BeZnSn2As4 [I-42m] | HSE | κ_lat (a axis, 300 K, HSE06 BTE) 22.47 W/mK | b-axis lattice thermal conductivity at room temperature (HSE06, phonon BTE) 22.47 W/mK | lattice thermal conductivity along the c axis at room temperature (BTE, HSE06) 18.19 W/mK | phonon MFP at 50% of cumulative κ_L at room temperature from the HSE06 Boltzmann transport equation 214.7 nm | average isotopically pure lattice thermal conductivity at room temperature (BTE, HSE06) 22.20 W/mK | relative weight of the four-phonon channel in the scattering of phonons that carry heat, from HSE06-based Boltzmann transport at room temperature 9.2 %